Simulation summary

a shorted capacitor of wurtzite Al0.67Sc0.33N (0001) between Pt(111) electrodes (8 cation planes thick, ordered alloy with zigzag chains of the rarer cation, fcc Pt strained to fit the film, abrupt single-domain model, with Si in place of all the outermost cations at its top interface, polarized toward the top interface) was studied in PBEsol on r2SCAN+rVV10 geometries (remark: the same calculation in HSE06 missed its lab check; an electrode reconstructed), where its electron Schottky barrier height with polarization pointing away from the interface equals 1.40 eV, its electron SBH at the interface on the head side of the polarization vector equals 2.09 eV, its hole injection barrier at the electrode from which the polarization points away equals 1.34 eV and its p-type Schottky barrier with polarisation pointing towards the interface equals 0.65 eV. the elementary step cyclo-CH(O)CHCHCHCH* → (Cp)* + O* over Ru(101̄5) was studied in optB88-vdW//rev-vdW-DF2 (remark: the same calculation in rev-vdW-DF2 missed its lab check), where its activation energy from the adsorbed reactant equals 0.19 eV. Within rev-vdW-DF2//r2SCAN+rVV10, the reaction H2S → SH* + H* (dissociative adsorption) on bare α-quartz SiO2(0001), closed by siloxane bridges (1.44 nm² cell) (remark: not checked against measurements) is found to have a reactant adsorption energy (negative if bound) of -0.17 eV. ZrPd₂ (space group I4/mmm, No. 139) (r2SCAN structure) was studied in PBEsol (remark: the lattice has imaginary phonons at 295 K in one or more functionals), where its ρλ along the a axis at constant λ equals 9.81 ×10⁻¹⁶ Ω m², its (ρ₀λ)_c, constant mean free path equals 22.3 ×10⁻¹⁶ Ω m² and its ρλ (constant λ, from direction-averaged σ) equals 12.1 ×10⁻¹⁶ Ω m². A C atom (bonded to H, C and N, and to O of the surface) of intact adsorbed pyrrole on (111) surface of iridium with 25% of its fcc hollows occupied by oxygen in a 2×2 superstructure (coverage 0.98 per nm²) was studied in r2SCAN ΔSCF on r2SCAN+rVV10 geometries (remark: not checked against measurements; a bond of the surface opens), where its core-level C 1s binding-energy shift (relative to C bonded to H, N and C in gaseous pyrrole, after adding the adsorbate-free surface's work function) equals 1.34 eV, its initial-state part of the C 1s shift (relative to C bonded to H, N and C in gaseous pyrrole, after adding the adsorbate-free surface's work function) equals 3.58 eV and its final-state (screening) part of the C 1s shift (relative to C bonded to H, N and C in gaseous pyrrole, after adding the adsorbate-free surface's work function) equals -2.24 eV. B bound to the Si vacancy in WSi₂ (space group I4/mmm, No. 139) (B next to 5 Si and 5 W) was studied in r2SCAN, where its nearest B–Si separation equals 2.38 angstrom, its nearest B–W separation equals 2.51 angstrom and its distance from B to the nearest ideal Si lattice site (vacant) equals 0.15 angstrom. Within binary-encounter-Bethe (BEB) theory on Hartree-Fock orbitals with an ωB97M-V threshold, gaseous SiH3(hfac) (name: (hexafluoroacetylacetonato)silane) (remark: not checked against measurements) is found to have a maximum total ionisation cross section by electron impact of 18.2 Å² and an electron kinetic energy at the ionisation cross-section peak (E_peak) of 105 eV. Within r2SCAN with HSE06 band edges, interstitial F in FeSi-type RuSi (space group P213) (in the growth that favours it most, with chemical potentials relative to the elements of -3.91 eV for F) (remark: an unsure finite-size correction; a lower state may be missing; not checked against measurements) is found to have a formation energy in the +1 charge state with the Fermi level at the valence band maximum of 5.08 eV, a formation energy in the 0 charge state with the Fermi level at the valence band maximum of 5.70 eV and a defect formation energy at mid-gap of 5.45 eV. A Zn atom (bonded to 4 O; 3.96 Å from the defect) at an O vacancy holding two H (charge 0; as two H on metals; the missing O was bonded to 2 Ga and 1 Zn; nearest metals Ga at 1.7 Å, Ga at 1.9 Å, Zn at 3.4 Å, In at 3.9 Å and Ga at 4.1 Å) in InGaZnO₄ (amorphous, low density, 5.24 g/cm³) was studied in LAK on r2SCAN geometries (remark: such values missed their lab check; a learned potential made the glass), where its ⁶⁷Zn NQCC (C_Q) equals 26.8 MHz. Within r2SCAN-D4//ωB97X-D3(BJ), the gas-phase reaction Hf(CH3O)3Cp + C6H5OH → Hf(OC6H5)(CH3O)3 + CpH (second reactant: a molecular model of a phenolic hydroxyl; surface modeled: an oxidised carbon mask, or a resist) (remark: not checked against measurements) is found to have an enthalpy change from reactants to products at 298 K of 1.0 kJ/mol. the aqueous reaction Si(NH2)2(NHSiH3)2 + H2O → NH3 + Si(OH)(NH2)(NHSiH3)2 (undissociated molecules at 1 mol/L in pure water, no explicit solvent) was studied in PBE0-D3(BJ)/SMD//B3LYP-D4 (remark: checked against only a few measurements), where its Gibbs free energy of reaction at 25 °C equals -46.9 kJ/mol. the molybdenum adatom on Mo(110) with preadsorbed carbon at an areal density of 8.9 C atoms/nm² (1.12 nm² cell) was studied in rev-vdW-DF2 (remark: the surface itself rearranges; the layer rearranges into a lower form than its reference; may include a further rebuilding of the surface), where its total net Bader charge summed over the adsorbate atoms equals 0.69 e, its work function change upon adsorption, ΔΦ equals -0.47 eV and its top harmonic vibrational frequency of the adsorbed species equals 252 cm⁻¹.